Calculated properties

At the r2SCAN level, ScHf2Ga3 [Imm2] shows a formation energy of -0.61 eV atom⁻¹. At the r2SCAN level, PbPd4Sb3 [P-6m2] shows a total magnetic moment per atom of 0.00 μ_B/atom. According to r2SCAN, RhNi2B [Pnma] has a highest magnetic moment on any atom of 0.34 μ_B, a saturation magnetization of 0.27 T, an abs((N_↑ − N_↓)/(N_↑ + N_↓)) at E_F of 51 % and an energy change from FM to the most stable non-FM ordering of 10 meV per magnetic atom. As measured, Bi2Te3 (R-3m) has an ionisation energy of 5.3 eV (photoemission threshold) and an electron affinity of 5.2 eV. At the band alignment in G0W0 (on r2SCAN's bands) level, rhombohedral dibismuth tritelluride(0001) surface [R-3m] shows an IP (G0W0, most stable surface) of 5.70 eV and an EA (G0W0) of 4.81 eV. At the the study of a defect (r2SCAN+rVV10, against HSE06's band edges) level, interstitial Li (Li(i)) in InZnAgSe3 [Cm] shows an E_form (mid-gap Fermi level, growth conditions favoring the defect) of 0.76 eV and a formation energy of the interstitial with the Fermi level at midgap, referenced to the pure element of -1.35 eV. According to r2SCAN, interstitial N (N(i)) in Ta3Si [P42/n] has a binding energy for single-N insertion of 1.15 eV, a ΔV_rel(N_i) of 4.3 Å3 and a total magnetic moment of the cell with one extra N atom relative to the pristine cell of 0.00 μ_B. At the r2SCAN level, Au16WY15 [Fm-3m] shows a shear modulus of 32 GPa and a Young's modulus of 86 GPa. According to r2SCAN+rVV10, Ga4Mg2Ge [I4/mmm] has a V/N of 18.6 Å3/atom. According to r2SCAN, Al9Rh2 [P21/c] has a total magnetic moment per atom of 0.00 μ_B/atom. According to r2SCAN+rVV10, caesium antimony iodide (Cs3Sb2I9) [P-3m1] has a formation energy of -1.03 eV atom⁻¹. At the r2SCAN+U level, V9Sc7O24 [P1] shows a V/N of 11.1 Å3/atom. According to r2SCAN+rVV10, ruthenium tetraboride (RuB4) [Pmmn] has a calculated density of 5.96 g cm⁻³, a decomposition energy ΔE_d (compound minus competing phases) of 96 meV per atom, a cohesion energy of 6.47 eV atom⁻¹ and a DOS(E_F) of 0.05 per eV per atom. According to LDA, Li3BaAg [P21/m] (compare: mixture) has a V_LDA of 24.55 Å3/atom, an energy of formation ΔE_f (DFT-LDA) of -0.083 eV atom⁻¹ and a largest magnetic moment on any atom from DFT-LDA of 0.00 μ_B. Experimentally, GaTi2N (P63/mmc) has a bulk modulus of 189 GPa (hexagonal, fit to compression data up to about 50 GPa). According to r2SCAN+rVV10, MAX-phase GaTi2N has a bulk modulus of 176 GPa. According to r2SCAN, V2B3 [Cmcm] has a shear modulus of 254 GPa and a Young's modulus of 591 GPa. At the r2SCAN level, Ga3Fe7 [R-3m] shows a formation energy of -0.05 eV atom⁻¹.